Calculated properties

When NiZn4 (I4/m, tetragonal) is calculated with DFT (r2SCAN), the enthalpy of formation is -0.14 eV atom⁻¹.
When LiPaCS (R-3m, rhombohedral) is calculated with DFT (r2SCAN), the enthalpy of formation is -1.22 eV atom⁻¹.